Crystal; Space group; Case; Method; Lowest zone-center optical phonon frequency (negative if imaginary) [1/cm]
CsCdIrCl6; P312; -; r2SCAN meta-GGA; 44.05
WRe4Al; F-43m; -; HSE06 hybrid DFT; 23.62
In3GaAs2Sb2; Pm; -; MACE-MPA-0 (machine-learned potential); 35.16
MgCdHg2Te4; I-4m2; -; MACE-MPA-0 (machine-learned potential); 22.79
gray As; R-3m; +1.2% equibiaxial strain in (0001); PBEsol+D3(BJ); 141.7
BeHgSi2N4; C222; -; PET-MAD-S 1.6 (machine-learned potential); 62.66
CaAl2Te4; I422; -; PET-OMAD-S (machine-learned potential); 46.93
Cu4TiPbS4Se2; Cm; -; PET-MAD-S 1.6 (machine-learned potential); 47.94
MoPd12; Im-3; -; r2SCAN meta-GGA; 76.33
CrMo3C2N2; P-6m2; -; MACE-MPA-0 (machine-learned potential); 95.88
Zr3NbCN3; Amm2; -; HSE06 hybrid DFT; 119.5
B4NPSb2; R3m; -; PET-MAD-S 1.6 (machine-learned potential); -66.67
SrReF6; R-3m; -; SevenNet-0 (machine-learned potential); -49.54
InGa3S4; R3m; -; PET-OMAD-S+D3(BJ) (machine-learned potential); 26.30
FeNi5Pd; Imm2; -; SevenNet-0 (machine-learned potential); 62.49
PaRu2In; Fm-3m; -1.6% equibiaxial strain in (001); PET-MAD-S 1.6 (machine-learned potential); 98.89
C10H10Fe; P21/c; -; r²SCAN+D3(BJ); 41.12
Ni7Si; P-6m2; -; DFT (PBEsol); 94.85
Fr3RbBrCl3; Amm2; -; PET-MAD-S 1.6 (machine-learned potential); 19.41
CuHgTlTe3; Cm; -; MACE-MPA-0 (machine-learned potential); 28.51
Sc2Sn; P4/nmm; -; PET-MAD-S 1.6 (machine-learned potential); 87.34
Zr2HfTaC2N2; C2/m; -; SevenNet-0 (machine-learned potential); 71.12
Au2Sn3Pb; Pn-3m; -; PET-OMat-S (machine-learned potential); 14.85
AgZnSbO4; I-4; -; SevenNet-0 (machine-learned potential); 51.22